Simulation summary

When a Zn atom (with a share of the trapped electrons; neighbours O at 1.94, 2.00 and 2.09 Å; nearest metal Ga at 2.40 Å; 4.02 Å from the defect) at interstitial H (charge -1; as a hydroxyl; nearest metals Zn at 2.2 Å, Zn at 2.4 Å, Zn at 2.5 Å, Zn at 2.6 Å and Zn at 2.7 Å) in amorphous GaZnO_x (Ga/Zn = 1/2) is calculated with HSE06 on r²SCAN geometries (remark: such values missed their lab check; a learned potential made the glass; metals trap two of the electrons, and in HSE06 such forms are almost never as stable as charge +1; includes a lasting rearrangement of the glass), the nuclear quadrupole coupling constant C_Q of ⁶⁷Zn is -20.4 MHz and the electric-field-gradient (EFG) asymmetry η is 0.27.
When a Zn atom (bonded to 4 O; 2.80 Å from the defect) at interstitial H (charge +1; as a hydroxyl; nearest metals Zn at 2.5 Å, Zn at 2.5 Å, Zn at 2.6 Å, Zn at 2.8 Å and Zn at 2.9 Å) in amorphous GaZnO_x (Ga/Zn = 1/5) is calculated with LAK on r²SCAN geometries (remark: such values missed their lab check; a learned potential made the glass; includes a lasting rearrangement of the glass), the nuclear quadrupole coupling constant C_Q of ⁶⁷Zn is -12.0 MHz.
When a Zn atom (bonded to 4 O; 3.81 Å from the defect) at an O vacancy (charge 0; the missing O was bonded to 1 In and 3 Zn; nearest metals Zn at 1.5 Å, Zn at 1.5 Å, In at 2.1 Å, Zn at 2.5 Å and Zn at 3.0 Å) in amorphous InZnO_x (In/Zn = 1/3) is calculated with HSE06 on r²SCAN geometries (remark: such values missed their lab check; a learned potential made the glass; it may ionize in a larger cell), the nuclear quadrupole coupling constant C_Q of ⁶⁷Zn is -23.4 MHz.